Simulation summary

| crystal | case | method | remark | result |
|---|---|---|---|---|
| vacant Ge site near the interface between a SiO2 layer and the underlying Si0.5Ge0.5(001) held at the in-plane lattice constant of Si | 6.4 Å into the Si0.5Ge0.5 from interface 1, at a site bonded to 2 Ge + 2 Si | HSE06 | one site in one model; a nearby site is lower; a lower state of another sort isn't counted; this method missed its lab check | defect effective U parameter centered on charge state 0 0.55 eV; defect effective U parameter centered on charge state -1 0.31 eV; defect effective U parameter centered on charge state -2 0.48 eV |
| interstitial oxygen near the interface between amorphous HfO2 and the underlying amorphous InGa3Zn2O8 | 3.4 Å into the amorphous HfO2 from interface 2, bonded to 2 Hf + 1 O at charge +2, bonded to 3 Hf at charge -2 | HSE06 | one site in one model; includes a wider rearrangement of the stack; the defect moves or rebonds away from this site; not converged with the cell's size; its depth differs with its charge; this method missed its lab check | defect effective U parameter centered on charge state 0 0.21 eV |
| substitutional aluminum (Al_Hf) near the interface in an amorphous HfO2-on-Al2O3 stack, both layers amorphous | 2.2 Å into the amorphous HfO2 from interface 2, at a site bonded to 6 O | HISS | one site in one model; involves a charge at which the stack's own anions bond to each other; not converged with the cell's size; the same calculation in HSE06 missed its lab check | defect effective U parameter centered on charge state 0 -0.31 eV |
| silicon monovacancy near the interface of Si3N4 with the (111) face of silicon | 3.7 Å into the Si from interface 1, at a site bonded to 4 Si | TASK | one site in one model; the defect moves or rebonds away from this site; the same calculation in HSE06 missed its lab check | defect effective U parameter centered on charge state +1 -0.75 eV; defect effective U parameter centered on charge state 0 1.91 eV; defect effective U parameter centered on charge state -1 0.58 eV |
| Si vacancy near the interface of SiO2 on the (11-20) face of 4H-SiC | 2.3 Å into the 4H-SiC from interface 1, at a site bonded to 4 C | r2SCAN | one site in one model; the same calculation in HSE06 missed its lab check | defect effective U parameter centered on charge state -3 0.58 eV |
| an In vacancy near the interface of Al2O3 on In-terminated InP(001) | 9.4 Å into the InP from interface 2, the lower cation-terminated (001) face of InP against Al2O3, at a site bonded to 4 P | r2SCAN | one site in one model; the defect moves or rebonds away from this site; the same calculation in HSE06 missed its lab check | defect effective U parameter centered on charge state 0 0.12 eV; defect effective U parameter centered on charge state -1 -0.49 eV; defect effective U parameter centered on charge state -2 0.24 eV |
| Ga vacancy near the interface of a HfO2 layer on a GaAs(110) substrate | 3.3 Å into the GaAs from interface 2, the lower (110) face of GaAs against HfO2, at a site bonded to 4 As | HSE06 | one site in one model; the defect moves or rebonds away from this site; includes a wider rearrangement of the stack; not converged with the cell's size; this method missed its lab check | defect effective U parameter centered on charge state +2 -0.63 eV; defect effective U parameter centered on charge state +1 1.04 eV |
| interstitial Si near the interface of SiO2 on Si(001) (model 3) | 1.0 Å into the amorphous SiO2 from interface 1, bonded to 3 O at charge +2, bonded to 1 H + 3 Si at charge 0 | TASK | one site in one model; includes a wider rearrangement of the stack; the defect moves or rebonds away from this site; the same calculation in HSE06 missed its lab check | defect effective U parameter centered on charge state +1 -0.53 eV |
| H_i near the interface between amorphous Al2O3 and β-Ga2O3(-201) | 4.2 Å into the amorphous Al2O3 from interface 2, bonded to 1 O at charge +1, bonded to 2 Al at charge -1 | HSE06 | one site in one model; its depth differs with its charge; this method missed its lab check | defect effective U parameter centered on charge state 0 -3.07 eV |
| interstitial oxygen near the interface between amorphous Al2O3 and the underlying amorphous InGaZnO4 | 2.3 Å into the amorphous Al2O3 from interface 1, bonded to 1 Al + 1 In + 1 O at charge +1, bonded to 2 Al + 1 In at charge -2 | HSE06 | one site in one model; includes a wider rearrangement of the stack; the defect moves or rebonds away from this site; not converged with the cell's size; its depth differs with its charge; this method missed its lab check | defect effective U parameter centered on charge state -1 -0.34 eV |
| interstitial Si near the interface of HfO2/SiO2 on Si(001) | 2.6 Å into the amorphous SiO2 from interface 1, the upper (001) face of Si against SiO2, bonded to 2 O at charge +2, bonded to 1 O + 2 Si at charge -2 | r2SCAN | one site in one model; includes a wider rearrangement of the stack; the defect moves or rebonds away from this site; the same calculation in HSE06 missed its lab check | defect effective U parameter centered on charge state 0 1.74 eV |
| S on Si's site near the interface of pseudomorphic Si0.75Ge0.25 on Si(001) | 2.1 Å into the Si from interface 1, at a site bonded to 4 Si | HISS | one site in one model; the same calculation in HSE06 missed its lab check | defect effective U parameter centered on charge state +1 0.68 eV |
| N substituting for O near the interface of SiO2 on Si3N4 | 0.3 Å into the amorphous Si3N4 from interface 2, at a site bonded to 2 Si | r2SCAN | one site in one model; the same calculation in HSE06 missed its lab check | defect effective U parameter centered on charge state 0 1.26 eV |
| O vacancy near the interfaces of Al2O3 over SiO2 on Si(001) | 2.6 Å into the amorphous SiO2 from interface 4, the lower (001) face of Si against SiO2, at a site bonded to 2 Si | TASK | one site in one model; the defect moves or rebonds away from this site; the same calculation in HSE06 missed its lab check | defect effective U parameter centered on charge state +1 -1.05 eV |
| O vacancy near the amorphous SiO2/β-Ga2O3(-201) interface | 3.1 Å into the amorphous SiO2 from interface 2, at a site bonded to 2 Si | HSE06 | one site in one model; includes a wider rearrangement of the stack; its rebonding leaves an atom further out short of a bond; not converged with the cell's size; this method missed its lab check | defect effective U parameter centered on charge state +1 -2.81 eV |
| Zn on Hf's site near the interface of amorphous HfO2 on amorphous InGaZnO4 | 0.5 Å into the amorphous HfO2 from interface 2, at a site bonded to 8 O | r2SCAN | one site in one model; includes a wider rearrangement of the stack; involves a charge at which the stack's own anions bond to each other; not converged with the cell's size; the same calculation in HSE06 missed its lab check | defect effective U parameter centered on charge state +1 0.27 eV; defect effective U parameter centered on charge state 0 0.13 eV |
| N_O in amorphous Ga-Zn oxide (Ga:Zn = 1:2) | mean over sites | HISS | a learned potential made the glass; not checked against measurements, and a related check on crystals missed; a single hole may be bound too weakly | effective U of the defect 0.48 eV |
| interstitial C near the interface of Al2O3 on 4H-SiC(0001) | 3.1 Å into the amorphous Al2O3 from interface 1, the Si face, (0001), of 4H-SiC against Al2O3, bonded to 1 Al + 2 O at charge +2, bonded to 4 Al at charge -4 | r2SCAN | one site in one model; its depth differs with its charge; the same calculation in HSE06 missed its lab check | defect effective U parameter centered on charge state +1 -0.05 eV; defect effective U parameter centered on charge state 0 0.81 eV |
| silicon monovacancy near the interface of Si2N2O with the (001) face of silicon | 0.9 Å into the Si from interface 2, at a site bonded to 1 N + 1 O + 2 Si | TASK | one site in one model; includes a wider rearrangement of the stack; the carrier is trapped on other atoms nearby; a broken-symmetry spin state; the same calculation in HSE06 missed its lab check | defect effective U parameter centered on charge state -1 0.47 eV |
| gallium vacancy near the interface of SiO2 with the two polar faces of Al0.25Ga0.75N | 5.8 Å into the Al0.25Ga0.75N from interface 1, the metal face, (0001), of Al0.25Ga0.75N against SiO2, at a site bonded to 4 N | HSE06 | one site in one model; a broken-symmetry spin state; this method missed its lab check | defect effective U parameter centered on charge state 0 0.42 eV |
| W vacancy (V_W) close to the interface between amorphous HfO2 and the underlying monolayer WSe2 | 3.2 Å into the monolayer WSe2 from interface 2, at a site bonded to 6 Se | HISS | one site in one model; the carrier is trapped on other atoms nearby; not converged with the cell's size; a broken-symmetry spin state; the same calculation in HSE06 missed its lab check | defect effective U parameter centered on charge state -2 0.33 eV; defect effective U parameter centered on charge state -3 0.41 eV |
| interstitial O near the orthorhombic Hf0.5Zr0.5O2(100)/amorphous SiO2 interface | 1.3 Å into the amorphous SiO2 from interface 1, bonded to 1 O + 1 Si at charge 0, bonded to 1 Hf + 1 Si at charge -2 | HISS | one site in one model; the same calculation in HSE06 missed its lab check | defect effective U parameter centered on charge state -1 -1.29 eV |
| O vacancy near the interface of amorphous Al2O3 on the (001) surface of bixbyite In2O3 | 3.0 Å into the amorphous Al2O3 from interface 1, at a site bonded to 3 Al | HSE06 | one site in one model; not converged with the cell's size; a lower structure may be missing; this method missed its lab check | defect effective U parameter centered on charge state +1 -2.55 eV |
| V_As centre in the near-interface region of Al2O3 on cation-terminated In0.5Ga0.5As(001) | 7.9 Å into the In0.5Ga0.5As from interface 1, the upper cation-terminated (001) face of In0.5Ga0.5As against Al2O3, at a site bonded to 2 Ga + 2 In | HSE06 | one site in one model; not converged with the cell's size; this method missed its lab check | defect effective U parameter centered on charge state 0 -0.08 eV; defect effective U parameter centered on charge state -1 0.47 eV |